Computed values

* gaseous Mo(N(CH3)2)Cl3: ωB97M-V//ωB97X-D3(BJ) (remark: the singlet is spin-contaminated, so the true gap may be twice this) ΔE(triplet → singlet) 28.0 kJ mol⁻¹
* gaseous Rh(acac), acac: acetylacetonate: r2SCAN-D4//ωB97X-D3(BJ) (remark: the singlet is spin-contaminated, so the true gap may be twice this; a ground state's spin is unsure) ΔE(triplet → singlet) -6.0 kJ mol⁻¹
* gaseous Fe(CO)4: ωB97M(2)//PBE0-D3(BJ) (remark: a ground state's spin is unsure) E(S=0) − E(S=1) -34.8 kJ mol⁻¹
* gaseous PtHF5: PBE0-D3(BJ)//ωB97X-D3(BJ) (remark: the singlet is spin-contaminated, so the true gap may be twice this; a species has a lower, rearranged form; strong spin-orbit coupling is left out) ΔE(triplet → singlet) 31.5 kJ mol⁻¹
* gaseous Mo(NH2NH)Cl3: ωB97M-V//ωB97X-D3(BJ) (remark: the singlet is spin-contaminated, so the true gap may be twice this) ΔE(triplet → singlet) 33.3 kJ mol⁻¹
* gaseous Mo(acac)2(OH)2, acac: acetylacetonate: PW6B95-D3(BJ)//ωB97X-V (remark: the singlet is spin-contaminated, so the true gap may be twice this) ΔE(triplet → singlet) 32.1 kJ mol⁻¹
* gaseous Ru(cymene), cymene: p-cymene: PBE0-D3(BJ)//ωB97X-V (remark: the singlet is spin-contaminated, so the true gap may be twice this) ΔE(triplet → singlet) 31.7 kJ mol⁻¹
* gaseous Ru(acnac)2, acnac: 4-methylamino-3-penten-2-onato: ωB97M(2)//PBE0-D3(BJ) E(S=0) − E(S=1) 19.3 kJ mol⁻¹
* gaseous WCp2: r2SCAN-D4//ωB97X-D3(BJ) (remark: the singlet is spin-contaminated, so the true gap may be twice this; strong spin-orbit coupling is left out) ΔE(triplet → singlet) 18.8 kJ mol⁻¹
* gaseous RhCl2I: PW6B95-D3(BJ)//ωB97X-D3(BJ) ΔE(triplet → singlet) 11.7 kJ mol⁻¹
* gaseous Mo(HCOO)(OH)F2: PW6B95-D3(BJ)//ωB97X-D3(BJ) (remark: the singlet is spin-contaminated, so the true gap may be twice this) ΔE(triplet → singlet) 34.8 kJ mol⁻¹
* gaseous MoH2(SiH3)Cp: PBE0-D3(BJ)//ωB97X-D3(BJ) ΔE(triplet → singlet) 21.2 kJ mol⁻¹
* gaseous MoBr3I: r2SCAN-D4//ωB97X-D3(BJ) (remark: the singlet is spin-contaminated, so the true gap may be twice this) ΔE(triplet → singlet) 40.9 kJ mol⁻¹
* gaseous Co(SiH3)(CO)2: PBE0-D3(BJ)//ωB97X-D3(BJ) (remark: a ground state's spin is unsure) ΔE(triplet → singlet) 27.7 kJ mol⁻¹
* gaseous MoH(N(CH3)2)3: PW6B95-D3(BJ)//ωB97X-D3(BJ) ΔE(triplet → singlet) 2.6 kJ mol⁻¹
* gaseous NiO(CO)3: PBE0-D3(BJ)//ωB97X-D3(BJ) (remark: the singlet is spin-contaminated, so the true gap may be twice this; a species has a lower, rearranged form) ΔE(triplet → singlet) 37.6 kJ mol⁻¹
* gaseous RhOCl(PF3): ωB97M-V//ωB97X-D3(BJ) (remark: the singlet is spin-contaminated, so the true gap may be twice this) ΔE(triplet → singlet) 28.4 kJ mol⁻¹
* gaseous ReHCl4: PW6B95-D3(BJ)//ωB97X-D3(BJ) (remark: the singlet is spin-contaminated, so the true gap may be twice this; strong spin-orbit coupling is left out) ΔE(triplet → singlet) 27.7 kJ mol⁻¹
* gaseous Mo(SiH3O)2Cl2: PBE0-D3(BJ)//ωB97X-D3(BJ) (remark: the singlet is spin-contaminated, so the true gap may be twice this) ΔE(triplet → singlet) 34.7 kJ mol⁻¹
* gaseous Co(N(CH3)2)(CO)3: r2SCAN-D4//ωB97X-D3(BJ) (remark: a ground state's spin is unsure) ΔE(triplet → singlet) -15.7 kJ mol⁻¹
* gaseous Ru(C6H6): PW6B95-D3(BJ)//ωB97X-V (remark: the singlet is spin-contaminated, so the true gap may be twice this) ΔE(triplet → singlet) 31.0 kJ mol⁻¹
* gaseous Ir(SiH3)Cl2: ωB97M-V//ωB97X-D3(BJ) (remark: the singlet is spin-contaminated, so the true gap may be twice this; strong spin-orbit coupling is left out) ΔE(triplet → singlet) 23.1 kJ mol⁻¹
* gaseous MoOF2: r2SCAN-D4//ωB97X-D3(BJ) (remark: the singlet is spin-contaminated, so the true gap may be twice this) ΔE(triplet → singlet) 23.2 kJ mol⁻¹
* gaseous RhHCl3I: r2SCAN-D4//ωB97X-D3(BJ) (remark: the singlet is spin-contaminated, so the true gap may be twice this; a species has a lower, rearranged form) ΔE(triplet → singlet) 3.7 kJ mol⁻¹